Calculated properties

(101) surface of α-cristobalite SiO2 with a single-silanol density of 4.9 nm⁻², surface O atom (bonded to Si, and to Si of the adsorbate; 0.4 Å below the adsorbate-free surface's top heavy atom) beside the adsorbed product of the step O-SiCl3* + H2O → O-SiCl2(OH)* + HCl (earlier: SiCl4 binds at O-H and loses Cl as HCl), 0.61 nm⁻² coverage by r2SCAN+rVV10 (remark: the product may have lower forms) => O–Si bond length 1.61 angstrom, O–Si bond length to the adsorbate 1.60 angstrom